{"formula": "titanium tin fluoride TiSnF₈", "sg": "#65", "case": "lead on the titanium site, 1 of 4 replaced", "xc": "PBE+D3(BJ)", "a-axis length [angstrom]": 5.723, "cell parameter along the b axis [angstrom]": 8.349, "lattice parameter c [angstrom]": 5.727, "mean dopant–neighbour distance over the 6 closest atoms [angstrom]": 2.081, "lattice volume change on a per-atom basis [%]": 4.248}
{"formula": "Sn3S4Se2", "sg": "P-3m1", "case": "As substituting for Se, 1 in 8", "xc": "vdW-DF2", "theoretical largest gap near EF [eV]": 0.248, "theoretical highest occupied to lowest unoccupied eigenvalue gap [eV]": 0.000}
{"formula": "InGaSeTe", "sg": "R3m", "case": "sheet, 3 layers", "xc": "PBE+D3(BJ)", "remark": "doubtful", "electron affinity (EA) [eV]": 3.78}
{"formula": "zinc-blende ZnTe (110)", "case": "10.6 Å slab", "experiment": "surface energy = 0.56 J/m² ((110) face, fracture energy, fracture experiments)", "xc": "DFT-r2SCAN", "remark": "doubtful: it includes the strain energy of another functional's geometry", "γ_surf [J/m^2]": 0.32}